Computed values

tetragonal Hf2TiN3 (hafnium titanium nitride) in I4/mmm, No. 139; rSCAN; density of states within about 0.4 eV of the Fermi level: 0.346 states/eV per atom
rhombohedral Bi2SSeTe in R3m, No. 160, ultrathin sheet, 3 layers; r2SCAN+rVV10 (remark: doubtful); electron affinity: 5.7 eV
monoclinic WMo2S3Se3 in Cm, No. 8, Br on the Se site (Br_Se) (next to 3 Mo), 1 in 9; PBE+D3(BJ); lattice constant a: 12.53 Å; lattice constant b: 3.214 Å; lattice constant c: 9.664 Å; mean distance from the doped site to its 3 nearest neighbours: 2.605 Å; change in volume per atom: 0.027 %
ThCr2Si2-type BaRh2As2(1 0 1) slab, 3.8 Å film; PBEsol; surface energy: 1.1 J/m²
monoclinic ordered Mg0.2Cd0.8S0.2Te0.8(0 1 0) slab in Cm, No. 8, 9.1 Å film; r2SCAN+D3(BJ) (remark: doubtful: it includes the strain energy of another functional's geometry); surface energy: 0.4 J/m²
trigonal ordered Sn0.25Si1.25Ge0.5C in P3m1, No. 156; PET-OMAD-S (machine-learned potential); bulk modulus: 130 GPa
rutile GeO2 in P42/mnm, neutral Ge vacancy, 24-atom cell; PBE+D3(BJ) (remark: doubtful: the moment doesn't fit the electron count, so bands are partly filled on this k-mesh); net spin moment of the cell: 3.78 μB; largest spin moment on one atom: 0.488 μB
NiSb2 in Pnnm, (010) surface, 12.5 Å film; LDA; work function: 4.7 eV
cubic ordered Ta0.5Nb0.5Cr2 in F-43m, No. 216, Mn on the Ta site (Mn_Ta), 1 in 4; r²SCAN; density of states within about 0.4 eV of the Fermi level: 0.803 states/eV per atom; spin polarisation near the Fermi level: 6.13 %; net spin moment of the cell: 4.605 μB; largest spin moment on one atom: 3.598 μB
K4IBr2Cl in I4/mmm; PBEsol; hole mass (harmonic mean over directions): 0.826 m_e; shear modulus (Hill average): 9.13 GPa; Young's modulus (Hill average): 23.37 GPa; highest zone-centre vibration of the computed cell: 137.3 cm⁻¹; Poisson's ratio (Hill average): 0.280; longitudinal speed of sound in a polycrystal: 3.080 km/s
rhombohedral ScInO3 (scandium indium oxide) in R3c, No. 161; PBE; bulk modulus: 161 GPa
hexagonal Sc2OSSe(11-20) slab in P63mc, No. 186, 3.6 Å film; PBEsol; electron affinity: 4.0 eV